DFT results

According to r2SCAN+rVV10, a gain peak (mostly the rock of CH3 bonded to C; the lower in wavenumber of 2 such) in the infrared difference spectrum (after less before, reacting groups only, field normal to the surface, 20 cm-1 line width) of the step O-SiMe3* + [AlMe2(OiPr)]2 → O-Al2Me3(OiPr)2* + SiMe4 (earlier: SiMe3(NMe2) binds at O-H and loses NMe2 as HNMe2) on α-cristobalite SiO2(101) slab bearing 4.9 single silanols (≡Si-OH) per square nanometer of surface (1.6 nm² cell) (remark: such values missed their lab check in r2SCAN+rVV10; the product may have lower forms) has a harmonic wavenumber of 1129 cm-1.